Calculations on Ca3LaBi3 in R3c (temperature: 300) with Boltzmann equation in PET-MAD, on a structure that the potential relaxed and DFT didn't yield an average lattice thermal conductivity at 300 K from the Boltzmann transport equation with a machine-learned potential of 1.26 W/mK, a lattice thermal conductivity along the most conductive direction at 300 K from the Boltzmann transport equation with a machine-learned potential of 1.53 W/mK, a lowest directional lattice thermal conductivity at 300 K from the Boltzmann transport equation with a machine-learning interatomic potential of 1.13 W/mK, a ratio of maximum to minimum directional lattice thermal conductivity at 300 K from the Boltzmann transport equation with a machine learning interatomic potential of 1.36, a direction-averaged LTC in the isotopically pure limit at 300 K (MLP-based phonon BTE) of 1.26 W/mK and an avg. phonon linewidth/frequency (300 K, BTE, ML potential) of 2.3 %. With Boltzmann equation in PET-OMat, on a structure that the potential relaxed and DFT didn't, we obtain for LaHoO2Te in I4mm (temperature: 300) an average lattice thermal conductivity at 300 K from the Boltzmann transport equation with a machine-learned potential of 6.71 W/mK, a lattice thermal conductivity along the most conductive direction at 300 K from the Boltzmann transport equation with a machine-learned potential of 8.80 W/mK, a lowest directional lattice thermal conductivity at 300 K from the Boltzmann transport equation with a machine-learning interatomic potential of 2.53 W/mK, a ratio of maximum to minimum directional lattice thermal conductivity at 300 K from the Boltzmann transport equation with a machine learning interatomic potential of 3.48, a direction-averaged LTC in the isotopically pure limit at 300 K (MLP-based phonon BTE) of 6.77 W/mK and an avg. phonon linewidth/frequency (300 K, BTE, ML potential) of 1.7 %. With Boltzmann equation in PET-MAD, on a structure that the potential relaxed and DFT didn't, we obtain for GaF3 in Fd-3m (temperature: 300) an average lattice thermal conductivity at 300 K from the Boltzmann transport equation with a machine-learned potential of 5.91 W/mK, a lattice thermal conductivity along the most conductive direction at 300 K from the Boltzmann transport equation with a machine-learned potential of 5.91 W/mK, a lowest directional lattice thermal conductivity at 300 K from the Boltzmann transport equation with a machine-learning interatomic potential of 5.91 W/mK, a ratio of maximum to minimum directional lattice thermal conductivity at 300 K from the Boltzmann transport equation with a machine learning interatomic potential of 1.00, a direction-averaged LTC in the isotopically pure limit at 300 K (MLP-based phonon BTE) of 5.93 W/mK and an avg. phonon linewidth/frequency (300 K, BTE, ML potential) of 2.2 %. With Boltzmann equation in PET-MAD (on a structure that the potential relaxed and DFT didn't), we obtain for CsNa2Ag3P2 in R-3m (temperature: 300) an average lattice thermal conductivity at 300 K from the Boltzmann transport equation with a machine-learned potential of 0.60 W/mK, a lattice thermal conductivity along the most conductive direction at 300 K from the Boltzmann transport equation with a machine-learned potential of 0.70 W/mK, a lowest directional lattice thermal conductivity at 300 K from the Boltzmann transport equation with a machine-learning interatomic potential of 0.50 W/mK, a ratio of maximum to minimum directional lattice thermal conductivity at 300 K from the Boltzmann transport equation with a machine learning interatomic potential of 1.39, a direction-averaged LTC in the isotopically pure limit at 300 K (MLP-based phonon BTE) of 0.60 W/mK and an avg. phonon linewidth/frequency (300 K, BTE, ML potential) of 6.2 %.